First-principles data

breaking of the Si–N bond by two molecules of aqueous HF in a Si(NH2)(OH)2-NHSiH3 cluster representing silicon nitride, 3 further explicit waters, etchant at 1 mol/L, its parts already together, associative path
functional: ωB97M-V/SMD//B3LYP-D4
remark: this method missed its lab check; no saddle was found, so a constrained structure stands in for it
E_elec(TS3, Si–N cleavage) − ΣE_elec(isolated reactants): -93.3 kJ mol⁻¹